Simulation summary

Q: What does r2SCAN+rVV10 with HSE06 band edges give for Fm-3m YH2(111) on F-43m CdTe(111)B, fit 2 (remark: this method failed a lab check: a barrier's change between two metals on one substrate)?
A: The electron barrier is 0.403 eV and the hole barrier is 0.888 eV.

Task: estimate the r2SCAN+rVV10 with HSE06 band edges result for hexagonal Zr2InN(0001) on a tetragonal Cu2HgGeS4(001) substrate (remark: this method failed a lab check: a barrier's change between two metals on one substrate).
Answer: electron barrier 0.571 eV and hole barrier 0.512 eV